First-principles data

Task: estimate the DFT-PBEsol result for Ag1 Ca1 Zn2 (R3m).
Answer: ΔHf -0.2 eV atom⁻¹

Q: What does TPSSh give for Mg2 S1 Se2 Zn1 (Imm2)?
A: The theoretical Eg is 3.1 eV.

Q: What does TASK give for aluminum niobate (AlNbO4) (P2/c)?
A: The effective mass of electrons is 1.65 m_e.

Task: estimate the hybrid DFT (HSE06) result for MgC2 (P42/mnm) (+1% biaxial strain in the (001) plane).
Answer: theoretical direct gap Eg,dir 4.060 eV